Calculated properties

HSE06 gives the Be_Al–Sc_Al center in AlN (charge 0, spin 1/2, about C1 symmetry, nucleus: Sc with 4 N at 2.04 to 2.08 Å, part of the defect, 3.78 Å from the atom with the most spin) (remark: transition-metal guests' couplings missed their lab check) an isotropic ⁴⁵Sc hyperfine coupling a of -0.21 MHz and an axial ⁴⁵Sc hyperfine coupling b (A∥ = a + 2b) of 0.43 MHz. DD-PBE0 on HSE06 geometries predicts that the Sc_Hf–Ta_Hf center in HfZrO₄ (Pc) (polar orthorhombic phase, Hf and Zr in alternate (001) planes, charge -1, spin 1/2, about C1 symmetry, nucleus: Sc with 7 O at 2.07 to 2.39 Å, part of the defect, 3.52 Å from the atom with the most spin) (remark: transition-metal guests' couplings missed their lab check) has an isotropic ⁴⁵Sc hyperfine coupling a of -0.65 MHz and an axial ⁴⁵Sc hyperfine coupling b (A∥ = a + 2b) of 0.31 MHz. r²SCAN on HSE06 geometries predicts that In on Hf's site next to Sc on Hf's site in monoclinic HfO2 (P21/c) (charge -1, spin 1/2, about C1 symmetry, nucleus: Sc with 7 O at 2.09 to 2.26 Å, part of the defect, 2.1 Å from the atom with the most spin) (remark: transition-metal guests' couplings missed their lab check; a lower, rearranged state exists) has an isotropic ⁴⁵Sc hyperfine coupling a of -17.5 MHz and an axial ⁴⁵Sc hyperfine coupling b (A∥ = a + 2b) of -0.55 MHz. DD-PBE0 on HSE06 geometries gives the Sc_Ga–V_Ga center in GaN (charge 0, spin 3/2, about Cs symmetry, nucleus: Sc with 4 N at 1.99 to 2.11 Å, part of the defect, 4.63 Å from the atom with the most spin) (remark: transition-metal guests' couplings missed their lab check) an isotropic ⁴⁵Sc hyperfine coupling a of -0.01 MHz and an axial ⁴⁵Sc hyperfine coupling b (A∥ = a + 2b) of 0.98 MHz.